First-principles data

| Crystal | Space group | Functional | Mean distance from Ta to its 7 nearest neighbours [Å] |
|---|---|---|---|
| ScTaAlAs | Pm, monoclinic | PBEsol | 2.754 |